According to r2SCAN, Li2MoTe3 in Amm2 has a ΔE_f of -0.55 eV atom⁻¹.